DFT results

wurtzite GaN, F replacing N adjacent to Ca replacing Ga, charge 0, spin 1/2, about C1 symmetry, nucleus: N with 4 Ga at 1.93 to 1.96 Å, 1.96 Å from the atom with the most spin, the higher in isotropic coupling's size of 2 such / HSE (remark: this charge is never the stable one) / a_iso(¹⁴N): 40.2 MHz / dipolar hyperfine coupling T of ¹⁴N (A∥ = A_iso + 2T): 4.24 MHz / ¹⁴N nuclear quadrupole coupling constant: 0.16 MHz / EFG asymmetry (V_xx − V_yy)/V_zz: 0.32 / Voronoi atomic spin population ρ: 0.094 electrons / s-orbital spin population in the atom's PAW sphere: 0.014 electrons
amorphous In-Ga oxide (In:Ga = 2:1), Ga atom (bonded to 4 O; 3.99 Å from the defect) at an O vacancy with one H 4.1 Å away (charge -1; as H on metal; the missing O was bonded to 1 In and 2 Ga; the metals nearest to the vacant site are In at 1.6 Å, In at 1.6 Å, In at 2.9 Å, In at 3.2 Å and Ga at 3.5 Å) / r²SCAN (remark: such values missed their lab check; a learned potential made the glass; metals trap two of the electrons, and in HSE06 such forms are almost never as stable as charge +1) / NQCC C_Q for Ga-71: -21.2 MHz / electric-field-gradient (EFG) asymmetry η: 0.58
monoclinic Ga2O3, Be replacing Ga, charge 0, spin 1/2, on the Ga site with 4 O at a mean 1.84 Å, about Cs symmetry, nucleus: Ga with 4 O at 1.82 to 1.86 Å, 3.24 Å from the atom with the most spin / r²SCAN on HSE06 geometries (remark: the isotropic part lacks core polarization; in a test radical the isotropic part was over 25% off the all-electron value) / Fermi contact term for ⁶⁹Ga: -2.32 MHz / dipolar hyperfine coupling T(⁶⁹Ga) (A∥ = A_iso + 2T): 0.48 MHz
monoclinic HfO2 [P21/c], C on O's site next to Si on Hf's site, on the O site with 4 Hf neighbours at a mean 2.20 Å, net spin 1 μB at charge +1 and 0 μB at charge 0 / HSE (remark: it has rearranged away from the named sites; one charge is never the lowest (negative U); such energies were too low in their lab check) / vertical photoluminescence energy for electron capture at charge +1: 1.00 eV / vertical electron photoionization energy of the defect in charge state 0: 3.37 eV